Simulation summary

compound, system, theory, remark, "lg θeq for molecular adsorption at 250 °C, with no reactions considered"
clean ruthenium (0001) surface, "dimethylbis(methylcyclopentadienyl)hafnium adsorbed, 1.57 nm² cell, gas at 10 Pa", transition-state theory on rev-vdW-DF2//r2SCAN+rVV10, this method missed its lab check on desorption; the adsorbed molecule has a nearly broken bond, 0.0